We ran DD-PBE0 on HSE06 geometries on a ruthenium-on-hafnium substitution in monoclinic hafnium oxide (charge +1, spin 3/2, about C1 symmetry, nucleus: Hf with 7 O at 2.03 to 2.22 Å, 3.18 Å from the atom with the most spin) (remark: hardly checked against measurements for such a metal; the isotropic part lacks core polarization) and found that its isotropic ¹⁷⁷Hf hyperfine coupling a is 9.20 MHz and its axial ¹⁷⁷Hf hyperfine coupling b (A∥ = a + 2b) is 0.83 MHz.